Formula & Case & Method & Remark & Transition level above valence band of amorphous Al2O3 (0/-1) [eV] \\
\hline
near-interface oxygen vacancy in a-Al2O3/a-SiO2 & 2.6 angstroms inside the Al2O3 (amorphous) from interface 1 & r2SCAN & one site in one model; one charge is only metastable; the glass itself may hold the carrier; includes a wider rearrangement of the stack; the same calculation in HSE06 missed its lab check & 4.60 \\